crystal & symmetry & system & theory & remark & result \\
\hline
BaRa2Al3Si3H3 & R3 & - & PBEsol & - & hole effective mass (harmonic mean over directions) 0.639 m_e; optical transition energy (median) 2.597 eV; mixing energy relative to RaAlSiH and BaAlSiH in the P3m1 structure 2.152 meV atom⁻¹ \\
CsTe & Pbam, #55 & - & PBEsol & - & hole effective mass (harmonic mean over directions) 0.558 m_e \\
Rb2Li2Zn2Te3S & C2, #5 & - & r2SCAN & doubtful & hole effective mass (harmonic mean over directions) 0.782 m_e \\
BaAgCuSeS & C2/m & - & r²SCAN+SOC & - & hole effective mass (harmonic mean over directions) 0.662 m_e \\
MgGeF4 & P1, #1 & - & HLE16 & doubtful & hole effective mass (harmonic mean over directions) 4.747 m_e \\
MgPb4Se5 & C2/m & - & WC & - & hole effective mass (harmonic mean over directions) 0.176 m_e \\
Ca2AgAu3Si2S8 & P2, #3 & - & SCAN+rVV10 & - & hole effective mass (harmonic mean over directions) 0.522 m_e; optical transition energy (median) 5.859 eV \\
Hf2SnN4 & Cmcm, #63 & - & PBEsol & - & hole effective mass (harmonic mean over directions) 0.429 m_e; maximum zone-centre phonon frequency ω_max of the modelled cell 695.0 cm-1 \\
CoSb2O3Br2 & P-1, #2 & nanosheet, 1-layer & r2SCAN & not the ground state & hole effective mass (harmonic mean over directions) 1.434 m_e; maximum site-projected spin moment 2.541 μB \\
RhTeBr & R3m, #160 & - & HLE17 & - & hole effective mass (harmonic mean over directions) 1.571 m_e \\
MgPbBr4 & P2/m, #10 & - & TASK & - & hole effective mass (harmonic mean over directions) 1.009 m_e \\
RbBa2TaO5 & Immm, #71 & - & r2SCAN & doubtful & hole effective mass (harmonic mean over directions) 3.633 m_e \\
CuAlSSe & Ama2 & - & PBEsol & doubtful: the gap is so narrow that the bands may be inverted & hole effective mass (harmonic mean over directions) 0.322 m_e \\
Na6OTe2 & P-3m1, #164 & - & r²SCAN+D4 & doubtful & hole effective mass (harmonic mean over directions) 1.057 m_e \\
Rb3K2CuP2 & R-3m, #166 & - & optB88-vdW & doubtful & hole effective mass (harmonic mean over directions) 1.832 m_e \\
Ca3SnPb2Hg3O6Cl6 & Cm, #8 & - & WC & - & hole effective mass (harmonic mean over directions) 1.080 m_e \\
Ba2PbF6 & Immm & - & LDA & - & hole effective mass (harmonic mean over directions) 3.123 m_e \\
RbKNa2Se2 & P4mm, #99 & - & optB88-vdW & doubtful & hole effective mass (harmonic mean over directions) 1.229 m_e \\
Li2AgAsSe4 & I-42m, #121 & - & MVS & - & hole effective mass (harmonic mean over directions) 1.347 m_e \\
BaSrYTaO6 & I-4, #82 & - & MN12-L & doubtful & hole effective mass (harmonic mean over directions) 3.011 m_e \\
BaSrMgS2I2 & I4mm, #107 & - & r2SCAN & - & hole effective mass (harmonic mean over directions) 0.816 m_e; G_VRH 19.48 GPa; Young's modulus E in the Hill approximation 49.31 GPa; mixing energy relative to Ba2MgS2I2 and Sr2MgS2I2 in the I4/mmm structure 0.885 meV atom⁻¹; Poisson's ratio (Hill) 0.265; polycrystalline longitudinal elastic wave velocity vl 3.744 km/s \\
PbSnTe2 & Amm2, #38 & nanosheet, 3 ML & LDA & - & hole effective mass (harmonic mean over directions) 0.110 m_e \\
RhSbO4 & P21/c, #14 & - & r2SCAN & doubtful & hole effective mass (harmonic mean over directions) 2.619 m_e \\
Sr6SiGeO2 & Pmn21 & - & r2SCAN & - & hole effective mass (harmonic mean over directions) 0.201 m_e; mixing energy relative to Sr3SiO and Sr3GeO in the Pnma structure 0.005 meV atom⁻¹ \\
BSi2P & I-42d & - & r²SCAN+D4 & - & hole effective mass (harmonic mean over directions) 0.285 m_e \\
PbBiSbO6 & P312 & - & optB88-vdW & - & hole effective mass (harmonic mean over directions) 0.782 m_e; G_VRH 35.66 GPa; Young's modulus E in the Hill approximation 93.93 GPa; maximum zone-centre phonon frequency ω_max of the modelled cell 555.5 cm-1; mixing energy relative to PbSb2O6 and PbBi2O6 in the P-31m structure 4.824 meV atom⁻¹; Poisson's ratio (Hill) 0.317 \\
ThZr2O6 & C2/m, #12 & - & r²SCAN+D3(BJ)-ATM & doubtful & hole effective mass (harmonic mean over directions) 1.286 m_e \\
CdHgV2O6 & P1, #1 & - & LDA & doubtful & hole effective mass (harmonic mean over directions) 0.512 m_e \\
Sb3AsSe8 & Cm, #8 & - & LDA & - & hole effective mass (harmonic mean over directions) 0.224 m_e \\
Zn2SnSiN4 & Pmn21, #31 & - & r2SCAN & - & hole effective mass (harmonic mean over directions) 1.153 m_e; optical transition energy (median) 7.805 eV \\
SrTeF6 & C2/m, #12 & - & r2SCAN & doubtful & hole effective mass (harmonic mean over directions) 1.265 m_e \\
AgAlSTe & Cc, #9 & - & PBEsol & - & hole effective mass (harmonic mean over directions) 0.318 m_e; G_VRH 19.20 GPa; Young's modulus E in the Hill approximation 52.02 GPa; Poisson's ratio (Hill) 0.354; polycrystalline longitudinal elastic wave velocity vl 4.163 km/s; polycrystalline transverse sound velocity 1.977 km/s \\